Simulation summary

intermetallic Pt4NiAlCo4 in Cmmm
functional: DFT-r2SCAN
bulk modulus: 207 GPa

Ga2SnI6 in R3, Pb substituting for Sn, 1 in 4
functional: HSE06+D3(BJ)
calculated widest gap near the Fermi level: 2.633 eV
calculated gap between filled and empty levels: 2.633 eV

SrRuTeO6 in P312
functional: HISS
calculated band gap: 3.0 eV

tin germanide Sn3Ge2 in Cm, neutral tin vacancy defect (site 2 of 6), Ge-rich environment, 30 atoms per supercell
functional: mBEEF
remark: doubtful: it includes the strain energy of another functional's geometry
formation energy: 2.2 eV